When atomic oxygen on the W(110) surface following a 300 L O2 exposure at 600 K is calculated with kinetic Monte Carlo on the mean of r2SCAN and BEEF-vdW, the oxygen coverage is 1 ML.
We ran kinetic Monte Carlo on r2SCAN (our DFT code, runs: 64) on atomic oxygen on the Re(0001) surface following a 14 L O2 exposure at 400 K and found that its oxygen coverage is 0.30 ML.
When the oxygen left on a one-atom-thick palladium overlayer on the (0001) face of ruthenium by an exposure of 1 L to O2 at 450 K is calculated with kinetic Monte Carlo on r2SCAN (our DFT code), the oxygen coverage is 0.00 ML.
When the oxygen left on a one-atom-thick ruthenium overlayer on the (111) face of platinum by an exposure of 30 L to O2 at 400 K is calculated with kinetic Monte Carlo on PET-MAD (a learned potential), the oxygen coverage is 0.86 ML.
We ran kinetic Monte Carlo on r2SCAN (our DFT code) on oxygen on a monolayer of Pd on Au(111), after 300 L of O2 at 600 K and found that its oxygen coverage is 0.24 ML.
We ran kinetic Monte Carlo on the mean of r2SCAN and BEEF-vdW on atomic oxygen on the Rh(111) surface following a 30 L O2 exposure at 300 K and found that its oxygen coverage is 0.36 ML.
When atomic oxygen on the Ru(0001) surface following a 30 L O2 exposure at 200 K is calculated with kinetic Monte Carlo on PET-MAD (a learned potential), the oxygen coverage is 0.90 ML.
When oxygen on Ti(0001), after 1.5 L of O2 at 350 K is calculated with kinetic Monte Carlo on BEEF-vdW (VASP), the oxygen coverage is 0.33 ML.
When the oxygen left on a one-atom-thick rhodium overlayer on the (111) face of iridium by an exposure of 50 L to O2 at 450 K is calculated with kinetic Monte Carlo on the mean of r2SCAN and BEEF-vdW, the oxygen coverage is 0.50 ML.
When atomic oxygen on the Mo(110) surface following a 300 L O2 exposure at 200 K is calculated with kinetic Monte Carlo on PET-MAD (a learned potential), the oxygen coverage is 0.90 ML.
We ran kinetic Monte Carlo on PET-MAD (a learned potential) on atomic oxygen on the V(110) surface following a 300 L O2 exposure at 700 K and found that its oxygen coverage is 0.98 ML.
We ran kinetic Monte Carlo on the mean of r2SCAN and BEEF-vdW on the oxygen left on a one-atom-thick rhodium overlayer on the (111) face of platinum by an exposure of 3 L to O2 at 350 K and found that its oxygen coverage is 0.29 ML.
We ran kinetic Monte Carlo on PET-MAD (a learned potential) on atomic oxygen on the Zr(0001) surface following a 1 L O2 exposure at 300 K and found that its oxygen coverage is 0.40 ML.
When atomic oxygen on the Ir(111) surface following a 300 L O2 exposure at 250 K is calculated with kinetic Monte Carlo on PET-MAD (a learned potential), the oxygen coverage is 0.67 ML.
We ran kinetic Monte Carlo on BEEF-vdW (Quantum ESPRESSO) on atomic oxygen on the Pt(111) surface following a 1000 L O2 exposure at 350 K and found that its oxygen coverage is 0.18 ML.